Simulation summary

Formula; Symmetry; System; Method; Result
AgCu2Al; P-3m1; -; GGA-PBEsol; "mean density of states in a window of roughly ±0.2 eV centred on E_F 0.274 states/eV per atom; Fermi velocity averaged over the Fermi surface 7.985 10⁵ m/s; polycrystalline shear modulus in the Voigt-Reuss-Hill approximation 44.70 GPa; Young's modulus (Voigt–Reuss–Hill average) 120.3 GPa; C11 180.5 GPa; C12 108.2 GPa"
wurtzite aluminum nitride; -; -1% biaxial strain in the (0001) plane; PBEsol+D3; hole eff. mass (directional harmonic avg.) 0.658 m₀